Compound; Space group; Case; Method; Result
2H-tantalum(IV) sulfide; -; sheet, 2-layer stack; vdW-DF-C09; calculated E_g 0.0 eV
antiperovskite Ti3InC; Pm-3m; tantalum dopant on a titanium site, 4.17% Ta doping; DFT (PBE); electronic DOS in a window of about ±0.4 eV centered on the Fermi energy 0.716 states/eV per atom